First-principles data

We ran mBJ on Ba2LaRuO6 (R-3, No. 148) (+3% uniaxial strain along [0001]) and found that its total magnetic moment per atom is 0.3 μB/atom.
When Zr3NbMn4 (Pmmm) is calculated with PBEsol, the cell volume per atom is 15 Å3/atom.
We ran PBEsol on monoclinic MnNi$_{2}$ (P2$_{1}$/m) and found that its density of states within about 0.4 eV of the Fermi energy is 1.282 states/eV per atom, its shear modulus (VRH average) is 86.76 GPa, its modulus of elasticity (Hill average) is 226.1 GPa, its maximum atom-resolved spin moment is 2.735 Bohr magnetons, its Hill-averaged Poisson ratio is 0.303 and its polycrystalline longitudinal sound velocity is 5.886 km/s.
When trigonal BaSrSc$_{4}$O$_{8}$ (P$\bar{3}$1m) is calculated with PBEsol (remark: without LO-TO splitting), the highest phonon wavenumber at q = 0 (without LO–TO splitting) is 805 cm⁻¹.